DFT results

Formula, Space group, Case, Method, Remark, Result, measured
H4GeNCl3, R3, on the lattice of H4SnNCl3, rev-vdW-DF2, -, C33 5.96 GPa; C44 5.08 GPa; ν (Hill average) 0.204; polycrystalline longitudinal elastic wave velocity v_l 2.394 km s⁻¹; transverse sound velocity v_t of the polycrystalline aggregate 1.460 km s⁻¹; Debye temperature from elastic wave velocities 180.3 K, -
C₃H₆NSb, No. 15, -, BEEF-vdW, -, calculated band gap 3.8 eV, -
CdMg₄SeTe₄, No. 44, -, r2SCAN+rVV10, -, ΔH_f -1.0 eV per atom, -
TiSe₂ (titanium diselenide), No. 186, "biaxial ε_∥ = -3%, (0001) plane", MS1, -, density of states N(E) averaged over approximately E_F ± 0.2 eV 0.272 states/eV per atom, -
HgSiSe, P21/m, -, PET-OMat-S (machine-learned potential), doubtful: it relaxed to a cell whose proportions differ from the given one's by over 8%; without LO-TO splitting, highest Γ-point phonon frequency 263 cm^-1, -
Nb₄Mo₃Ni₂ intermetallic, No. 164, -, PET-OMat-S (machine-learned potential), -, G_VRH 49.66 GPa; polycrystalline Young's modulus (Hill) 137.1 GPa; C11 269.0 GPa; C12 157.3 GPa; C13 147.8 GPa; C33 267.4 GPa, -
C₇H₄BrNO, No. 4, -, G0W0+BSE, -, E_B of the lowest-lying direct exciton 1.072 eV; E_X (lowest bright state) 4.029 eV; RI at 589 nm (incl. excitons) 1.810, -
Sb2Te3, Fmm2, -, TASK, -, hole effective mass m_h* harmonically averaged over directions 0.178 mₑ, "Sb2Te3 (trigonal, R-3m): hole mass = 0.34 m_e (density-of-states)"